## the gas-phase reaction AlH2(CH3O) → AlH3 + HCHO
r²SCAN-D4//PBE0-D3(BJ) results
remark: the same calculation in ωB97M-V missed its lab check
reaction enthalpy ΔrH at T = 298 K: 231.8 kJ/mol

## gas-phase ligand-exchange reaction TaCl5 + AlH3 → TaHCl4 + AlH2Cl
CCSD(T)//ωB97X-D3(BJ) results
remark: not checked against measurements
enthalpy change of the reaction at 298 K: -43.9 kJ/mol